First-principles data

Crystal, Symmetry, Case, Method, Remark, Result
ZnTi2Ge3, "Amm2, No. 38", "(100) biaxial strain, ε = -2%", r²SCAN, -, average volume per atom 15.3 Å³/atom
Cd3Mg2SeTe4, "R3m, No. 160", -, BLYP, -, average electron effective mass 0.10 m_0
Bi3AuNi, "P21/m, No. 11", -, HSE, -, average volume per atom 24.7 Å³/atom
SnNiSb, "Pmn21, No. 31", -, SevenNet-l3i5 (machine-learned potential), doubtful: it relaxed to a cell whose proportions differ from the given one's by over 8%, Voigt–Reuss–Hill shear modulus 21.81 GPa; Young's modulus E in the Hill approximation 60.21 GPa; Hill-averaged Poisson ratio 0.381; aggregate compressional wave velocity V_P 3.793 km s⁻¹; polycrystalline transverse sound velocity 1.666 km s⁻¹; θ_D^el 202.7 K
ordered PdSi0.75Ge0.25, "Pm, No. 6", -, r²SCAN, -, wavenumber of the lowest-lying optical phonon at the Brillouin zone centre (negative if imaginary) 87.75 cm-1
V4GeTe8, F-43m, -, GGA-PBEsol, -, DOS within ~0.4 eV of E_F 0.555 states/eV per atom; spin polarization near E_F -26.59 %; Voigt–Reuss–Hill shear modulus 34.76 GPa; Young's modulus E in the Hill approximation 86.73 GPa; elastic tensor component C11 100.1 GPa; elastic tensor component C12 35.86 GPa
TaAlBa2O6, "Fm-3m, No. 225", -, HSE, -, computed bandgap 5.17 eV
CdSiPSb, I212121, on the lattice of CdSiPAs, HSE, -, computed minimum direct band gap 1.074 eV
Ir2TiCa, "P4/mmm, No. 123", -, HSE, doubtful, mean magnitude of the group velocity on the Fermi surface 6.831 10⁵ m/s
Sn8AuAg, "C222, No. 21", -, MS-B86bl, -, DOS within ~0.2 eV of E_F 0.459 states/eV per atom
PdSi2, "Fm-3m, No. 225", -, HSE, without LO-TO splitting, ω_max(Γ) 275 cm-1
1T-Sc2CCl2, P-3m1, -, DFT-LDA, -, E_form -1.80 eV atom⁻¹
CuIn2, Fm-3m, -, GGA-PBEsol, "doubtful: differences from other cells or methods may come from unequal k-meshes, smearings or other settings", mean coefficient of linear thermal expansion at T = 300 K 19.22 ×10⁻⁶ K⁻¹; overall Grueneisen parameter (T = 300 K) 2.021
LiCuAl2Se4, I-4, -, GGA-PBEsol, -, average electron effective mass 0.17 m_0
ilmenite-type MnZnO3, -, -, r²SCAN, -, average volume per atom 9.7 Å³/atom
FeAl, Imma, at 6 GPa, r²SCAN, "doubtful: the cells may differ in a second way, such as a distortion that only some of them made, so their differences needn't come from the stated change", longest center-to-vertex distance in the Fe coordination polyhedron 3.084 Å; volumetric strain -3.299 %
ScCo4Zn, F-43m, "+4.5% uniaxial strain along [111], other dimensions held", r²SCAN, -, computed bandgap 0.00 eV
Ga2CuAuO4, "P-6m2, No. 187", -, LDA+U, doubtful: the gap is so narrow that the bands may be inverted, average electron effective mass 0.42 m_0
ZnGeTeO6, "P312, No. 149", -, SevenNet-l3i5+D3(BJ) (machine-learned potential), -, average volume per atom 11.1 Å³/atom
AlCuW, "Imma, No. 74", -, GGA-PBEsol, without LO-TO splitting, ω_max(Γ) 560 cm-1
NiRhSrBaO6, "F-43m, No. 216", -, r²SCAN, -, average volume per atom 12.3 Å³/atom
GaHg3Sr, "I4mm, No. 107", "+1.5% [100] uniaxial strain, lateral dimensions fixed", HSEsol, -, computed bandgap 0.00 eV
chalcopyrite InLiTe2, "I-42d, No. 122", -, PBEsol+D3(BJ), -, average volume per atom 30.7 Å³/atom
PtGe, "P213, No. 198", -, HISS, without LO-TO splitting, ω_max(Γ) 198 cm-1
AuPdV2S4, "P-3m1, No. 164", -, r²SCAN, -, DOS within ~0.2 eV of E_F 0.409 states/eV per atom
Ba2Ag2SeTeBr2, P4mm, -, GGA-PBEsol, doubtful, "orientationally averaged electronic relative permittivity ε_r,∞ 7.175; direction-averaged n(0) 2.679"
BaPtO3, C2/m, -, r²SCAN, -, highest zone-center phonon frequency of the computed cell 611.9 cm-1
TiAl, "Cmme, No. 67", -, r²SCAN, -, DOS within ~0.2 eV of E_F 0.912 states/eV per atom; mean magnitude of the group velocity on the Fermi surface 2.592 10⁵ m/s; Drude plasma energy ħω_p averaged over directions 4.322 eV; ⟨ρλ⟩ (orientational average) 10.93 10⁻¹⁶ Ω m²
MgGa2Se2Te2, C2, -1% biaxial strain in the (100) plane, MACE-MPA-0 (machine-learned potential), -, average volume per atom 29.6 Å³/atom
Sn2Au2LaBa, "P-3m1, No. 164", uniaxially strained by +1% along [0001], GGA-PBEsol, -, average volume per atom 27.8 Å³/atom
GaCuMgSr, "R3m, No. 160", -, r²SCAN+SOC, -, DOS within ~0.2 eV of E_F 0.556 states/eV per atom
Nb8Al, Fmmm, -, GFN1-xTB (tight binding), -, Voigt–Reuss–Hill shear modulus 41.87 GPa; Young's modulus E in the Hill approximation 111.7 GPa; Hill-averaged Poisson ratio 0.334; aggregate compressional wave velocity V_P 4.557 km s⁻¹; polycrystalline transverse sound velocity 2.273 km s⁻¹; θ_D^el 292.2 K